Task: estimate the RPBE//rev-vdW-DF2 result for the reaction CH2C(CH2)NH2* → CH2C(CH)NH2* + H* on Mo/N-terminated β-Mo2N(001) (remark: not checked against measurements; the program warned about an electronic state).
Answer: reaction energy (each species adsorbed separately) -0.13 eV

Q: What does rev-vdW-DF2 give for In_Se defect in a free-standing 2H-WSe2 monolayer (remark: not checked against measurements)?
A: The formation energy when neutral (from solid In and solid Se) is 2.97 eV.

Q: What does transition-state theory on optB88-vdW//r2SCAN+rVV10 give for the reaction Hf(OiPr)4 → C12H27HfO4* + H* (by C-H scission; Hf(OiPr)4 = tetraisopropoxohafnium) at a full inhibitor layer of aniline (bound by aniline → C6H6N* + ½ H2; 1.9 per nm²), less one molecule per cell, on clean (0001) surface of ruthenium (1.57 nm² supercell, gas pressure 10 Pa) (remark: not checked against measurements; assumes that the H is carried off; with estimated vibrations)?
A: The log10 of the net rate per site in s⁻¹, ignoring competing reactions (150 °C) is 2.2, the log10 of the net rate per site in s⁻¹, ignoring competing reactions (250 °C) is 3.8 and the log10 of the net rate per site in s⁻¹, ignoring competing reactions (350 °C) is 4.0.

Q: What does PBEsol on rescaled r2SCAN geometries give for a free-standing wire, 0.8 nm across and running along [110], of rhodium aluminide in Pm-3m, cubic (16 atoms per unit cell, composition Al8Rh8) (remark: this method missed its lab check on elements' work functions)?
A: The work function is 4.31 eV.

Task: estimate the r2SCAN on HSE06 geometries result for a substitutional C impurity at the O site next to an interstitial H atom in hafnium zirconate in Pc, monoclinic (polar orthorhombic phase, Hf and Zr in alternate (001) planes, charge 0, spin 1/2, on the O site with 2 Hf and 1 Zr at a mean 2.11 Å, about C1 symmetry, nucleus: Hf with 6 O at 2.07 to 2.23 Å, 1 C at 2.15 Å and 1 H at 2.54 Å, 2.15 Å from the atom with the most spin) (remark: this charge is never the stable one).
Answer: net spin on the atom (in its Voronoi cell) 0.002 electrons

Q: What does rev-vdW-DF2 give for the band of the Al-F stretch of F bonded to Al (the lower in wavenumber of 2 such; 2 modes per cell) on a-Al2O3 with an areal F density of 7.2 atoms nm⁻² (simulation cell of 1.1 nm²) (remark: not checked against measurements; one small patch, and a learned potential made the glass)?
A: The infrared intensity (per cell, field normal to the surface) is 40 km/mol.

Q: What does rev-vdW-DF2 give for CHCHCHCHCHC on the γ-TiAl(110) surface terminated by Al?
A: The shortest bond from adsorbate C to surface Ti is 2.06 Å, the shortest bond from adsorbate C to surface Al is 2.09 Å and the longest C-C bond length within the adsorbate is 1.56 Å.

Task: estimate the PBE0-D3(BJ)/SMD//B3LYP-D4 with no outer waters result for the aqueous conversion of [NbO(C4H4O6)(OH)2]⁻ (distorted octahedral, singlet, ligand bound by 1 alcohol OH and 2 carboxyl O, protonated at alcohol O and coordinated alcohol O) to [NbO(C4H3O6)(OH)(H2O)]⁻ (octahedral, singlet, ligand bound by 1 alcohol O and 2 carboxyl O, protonated at alcohol O) (balanced by liquid water; ligand, in any protonation state: L-tartrate) (remark: not checked against measurements).
Answer: standard Gibbs energy change at 25 °C 8.5 kJ/mol

Task: estimate the ωB97M-V//ωB97X-D3(BJ) result for gaseous V(CF3)Cl3 (name: trichloro(trifluoromethyl)vanadium).
Answer: change in the cation's energy on relaxing from the neutral's geometry -0.34 eV and change in the anion's energy on relaxing from the neutral's geometry -0.56 eV

Q: What does r2SCAN+rVV10 give for Si(111) with a full top-site H termination (one H per top Si atom) after adsorbing 0.9 HF per nm² (cell area 1.15 nm²) (remark: a rebuilt layer, which a real surface needn't reach)?
A: The mean Bader charge before the modification (surface Si bonded to 1 F of the added atoms) is -0.01 e, the mean Bader charge after the modification (surface Si bonded to 1 F of the added atoms) is 0.83 e, the mean length of the intact back bonds to Si before the modification (surface Si bonded to 1 F of the added atoms) is 2.346 Å and the mean length of the intact back bonds to Si after the modification (surface Si bonded to 1 F of the added atoms) is 2.383 Å.

Task: estimate the ωB97M-V//PBE0-D3(BJ) result for the gas-phase reaction CoCp(CO)(SMe2) → CoCp(SMe2) + CO (remark: this method missed its lab check; unsure, as CCSD(T) disagrees; a ground state's spin is unsure).
Answer: bond dissociation enthalpy at 298 K 99.9 kJ/mol, Gibbs energy of reaction at 298 K and 1 bar 45 kJ/mol, Gibbs energy of reaction at 500 K and 1 bar 7 kJ/mol and Gibbs energy of reaction at 700 K and 1 bar -31 kJ/mol

Task: estimate the r2SCAN result for a substitutional Ta impurity at the Si site in β-trisilicon tetranitride in P6_3/m, hexagonal (global-minimum configuration found for each charge state) (remark: the spin is unsure; not checked against measurements).
Answer: transition level above valence band (0/-1) 3.68 eV, pressure coefficient of the transition level's height above the valence band (0/-1) 8 meV/GPa and pressure coefficient of the transition level's depth below the conduction band (0/-1) 7 meV/GPa

Q: What does PBE0-D3(BJ)//ωB97X-D3(BJ) give for the gas-phase dissociative ionization e⁻ + MoCpMe → MoMe + Cp⁺ + 2 e⁻ (remark: not checked against measurements)?
A: The thermochemical threshold energy at 0 K is 11.39 eV.

Q: What does r2SCAN+rVV10//rev-vdW-DF2 give for a (210)-oriented cobalt monosilicide surface in P2_13, cubic (outer planes as cut: Co/Si/Si/Co at depths of 0.0/0.1/0.2/0.3 Å) (remark: not checked against measurements)?
A: The work function is 4.68 eV.
As measured, CoSi (P213) has a work function of 4.87 eV (polycrystal).

Task: estimate the DD-RSH-CAM result for a substitutional B impurity at the O site in cubic dysprosium sesquioxide.
Answer: distance from the B atom to its nearest neighbour, O (charge -1) 1.59 Å, displacement of the B atom from the lattice site (charge -1) 1.65 Å, distance from the B atom to its nearest neighbour, Dy (charge -3) 2.29 Å and displacement of the B atom from the lattice site (charge -3) 0.46 Å

Q: What does r2SCAN give for a free-standing 0.77 nm thick (100) film of NiSi in Pnma (12 atomic layers, both faces Si-terminated and cut 0.87 Å above the next Ni layer, with 5.4 N atoms/nm² adsorbed in an ordered layer on the top face, 300 K, current along [001]) (remark: not checked against measurements; partly reconstructed from the ideal cut)?
A: The ballistic conductance per width (Fermi level shifted by -0.2 eV) is 2.12 G₀/nm, the ballistic conductance per width (Fermi level shifted by -0.1 eV) is 1.99 G₀/nm, the ballistic conductance per width (Fermi level shifted by +0.1 eV) is 2.97 G₀/nm and the ballistic conductance per width (Fermi level shifted by +0.2 eV) is 3.55 G₀/nm.